{"formula": "hafnium ruthenium germanide (HfRuGe)", "sg": "Cc, No. 9", "case": "Bi replacing Ge (BiGe) (next to 3 Hf and 6 Ru), site fraction 1/12", "xc": "PBEsol", "density of states within about 0.4 eV of the Fermi level [states/eV per atom]": 0.369}
{"formula": "Sc4Ga2O", "sg": "I4/mmm", "case": "(100) surface, 8.4 Å film", "xc": "r2SCAN", "mean distance to the nearest neighbour [Å]": 2.407, "distance between the film's outermost nuclei [Å]": 6.514, "shortest distance between two atoms [Å]": 2.092}
{"formula": "MgPd3Au3 intermetallic", "sg": "P63/m, No. 176", "case": "(10-10)-oriented surface, film thickness 12.8 Å", "xc": "r2SCAN", "mean distance to the nearest neighbour [Å]": 2.738, "distance between the film's outermost nuclei [Å]": 11.95, "shortest distance between two atoms [Å]": 2.655}
{"formula": "SnGeSeTe", "sg": "Pm", "case": "neutral Ge vacancy, 32-atom cell, from the pure elements", "xc": "MACE-MPA-0 (machine-learned potential)", "defect formation energy [eV]": 0.2}
{"formula": "La5Ag4Zn", "sg": "P4/mmm", "xc": "r2SCAN", "density of states within about 0.4 eV of the Fermi level [states/eV per atom]": 0.951}
{"formula": "Ag4Al7", "sg": "P1", "case": "neutral N interstitial, 33-atom cell, Al-rich", "xc": "PET-OMat-S (machine-learned potential)", "defect formation energy [eV]": -0.7}
{"formula": "W3Mo3Al2 intermetallic", "sg": "Pmm2, No. 25", "xc": "LDA", "calculated band gap [eV]": 0.0}
{"formula": "hafnium nickel silicide (HfNi2Si2)", "sg": "I4/mmm, No. 139", "case": "Bi replacing Ni (BiNi), site fraction 1/10", "xc": "r2SCAN", "substitution energy [eV]": 6.1}